Calculated properties

Formula	Space group	Case	Functional	Result
InCu<sub>4</sub>Mg	No. 216	zinc substituting for indium, sublattice concentration 1/4	MACE-MPA-0 (machine-learned potential)	substitution energy 0.30 eV
ordered Mg<sub>0.2</sub>Hg<sub>0.4</sub>Zn<sub>0.4</sub>Te	No. 119	(100) face, 8.9 Å thick	HSE06	electron affinity 3.80 eV